First-principles data

HSE06 gives TeSeO₃ in Pnma a calculated band gap of 1.62 eV.
r²SCAN gives Y₂ScCu₃Al₃ in Amm2 a G-modulus of 50 GPa and a Young modulus of 126 GPa.